Pt1 Ru2 Sc3 in No. 123 by DFT (PBEsol) -> VRH Poisson's ratio 0.316, longitudinal wave velocity of the polycrystalline aggregate 5.218 km/s, aggregate shear-wave velocity V$_S$ 2.709 km/s, Debye temperature from elastic constants 356.3 K
ReFeB2 in Amm2 by DFT (PBEsol) -> VRH Poisson's ratio 0.309, longitudinal wave velocity of the polycrystalline aggregate 6.593 km/s, aggregate shear-wave velocity V$_S$ 3.465 km/s, Debye temperature from elastic constants 556.4 K
half-Heusler TiIrSb by PET-OMAD-S (machine-learned potential) -> VRH Poisson's ratio 0.384, longitudinal wave velocity of the polycrystalline aggregate 4.761 km/s, aggregate shear-wave velocity V$_S$ 2.070 km/s, Debye temperature from elastic constants 260.5 K
Ni2 Pd1 Ru1 in No. 123 by HISS -> VRH Poisson's ratio 0.321, longitudinal wave velocity of the polycrystalline aggregate 5.754 km/s, aggregate shear-wave velocity V$_S$ 2.952 km/s, Debye temperature from elastic constants 427.4 K